NaBa4AgAs2Te2 (Pmmn, #59), neutral tellurium-site vacancy (V_Te), Te-rich by r2SCAN+rVV10 => E_form 4.37 eV
TlCuMgCdS4 (I-4), neutral Cd vacancy, Cd-rich by r2SCAN+rVV10 => E_form 2.85 eV
Si7C7H9 (C2/m, #12), neutral silicon-site vacancy (V_Si), Si-rich by r2SCAN => E_form 1.24 eV
BaCoN (Pnma), neutral N vacancy, N-rich by r2SCAN => E_form 2.76 eV
NdOsGeSi2 (I4mm, #107), neutral neodymium-site vacancy (V_Nd), Nd-rich by r2SCAN => E_form 4.88 eV
Cr5N6 (P63/mcm), neutral N vacancy, N-rich by r2SCAN => E_form 1.41 eV
Cu5Ta4O12 (C2/m), neutral O vacancy, O-rich by r2SCAN => E_form 3.77 eV
actinium aluminum nitride AcAl2N3 (Cmc2_1, #36), neutral nitrogen-site vacancy (V_N), N-rich by r2SCAN => E_form 4.78 eV
calcium gadolinium terbium nitride CaGd3Tb4N8 (Cmmm, #65), neutral nitrogen-site vacancy (V_N), N-rich by r2SCAN => E_form 0.51 eV
YCu3Au2 intermetallic (R3m, #160), neutral copper-site vacancy (V_Cu), Cu-rich by r2SCAN => E_form 0.69 eV
Ta5Nb3C4 (Pm), neutral C vacancy, C-rich by r2SCAN => E_form 3.32 eV
ZrMo3N6 (P63/mcm), neutral N vacancy, N-rich by r2SCAN => E_form 0.21 eV
chalcopyrite BeSiP2, neutral beryllium-site vacancy (V_Be), Be-rich by r2SCAN => E_form 3.86 eV
CuScS2 (P3m1), neutral S vacancy, S-rich by r2SCAN => E_form 3.31 eV
Zr3Au4Sn4 intermetallic (I-42m, #121), neutral tin-site vacancy (V_Sn), Sn-rich by r2SCAN => E_form 3.52 eV
Mn4Co4Rh4SnSb3 (Cmmm, #65), neutral cobalt-site vacancy (V_Co), Co-rich by r2SCAN => E_form 0.22 eV
CaBAsO5 (P2_1/c, #14), neutral oxygen-site vacancy (V_O), O-rich by r2SCAN => E_form 2.11 eV
barium zinc nickel oxide Ba2ZnNiO5 (Amm2, #38), neutral oxygen-site vacancy (V_O), O-rich by r2SCAN => E_form 1.20 eV
magnesium cobalt iron oxide Mg30CoFeO32 (P4/mmm, #123), neutral oxygen-site vacancy (V_O), O-rich by r2SCAN+U => E_form 6.93 eV
Ca7Y8Mn8GeNb8O48 (P1), neutral Nb vacancy, Nb-rich by r2SCAN => E_form 4.85 eV
indium aluminum nitride In4AlN5 (P2_1, #4), neutral nitrogen-site vacancy (V_N), N-rich by r2SCAN => E_form 0.95 eV
calcium zinc nitride Ca2ZnN2 (I4/mmm, #139), neutral nitrogen-site vacancy (V_N), N-rich by r2SCAN+rVV10 => E_form 2.07 eV
Fe3Pd13 (Amm2), neutral Fe vacancy, Fe-rich by r2SCAN => E_form 1.62 eV
Ba2PbSi2O6(SO4) (Pnma, #62), neutral oxygen-site vacancy (V_O), O-rich by r2SCAN => E_form 3.10 eV